Calculations on La4Ni3O10 (La-4310) [I4/mmm, No. 139] with r²SCAN+DMFT at 600 K, paramagnetic, with an assumed rate for phonons yield an electrical resistivity at 600 K from dynamical mean-field theory of 426 μΩ cm and a DMFT Seebeck coefficient at 600 K of -16.9 μV K⁻¹. Calculations on the manganese rhodium arsenide MnRhAs [P-62m, No. 189] with r²SCAN+DMFT at 600 K with a fixed double counting, paramagnetic, with an assumed rate for phonons yield an electrical resistivity at 600 K from dynamical mean-field theory of 188 μΩ cm and a thermopower S (DMFT, PM phase, 600 K) of -8 μV K⁻¹. Calculations on the chromium platinum aluminum germanide Cr2Pt2AlGe [P-6m2, No. 187] with r²SCAN+DMFT at 600 K with a fixed double counting, paramagnetic, with an assumed rate for phonons yield an electrical resistivity at 600 K from dynamical mean-field theory of 119 μΩ cm and a DMFT Seebeck coefficient at 600 K of 3 μV K⁻¹. With r²SCAN+DMFT at 600 K with a fixed double counting, paramagnetic, with an assumed rate for phonons, we obtain for L12 Fe3Ni (double counting: fixed, bands: r2scan, kelvin: 600) an electrical resistivity at 600 K from dynamical mean-field theory of 62.7 μΩ cm.